First-principles data

Sr2AgWO6 (space group C2/m) by r2SCAN meta-GGA → DOS effective mass m$_d$* of the conduction band 6.0 m₀, effective density of states in the conduction band at 300 K 3.7e+20 cm⁻³, splitting between the lowest CB and the next like-spin CB 2.24 eV, hole effective mass m$_h$* 2.0 m₀, m*$_{DOS}$,h 4.3 m₀, N$_v$ at 300 K 2.3e+20 cm⁻³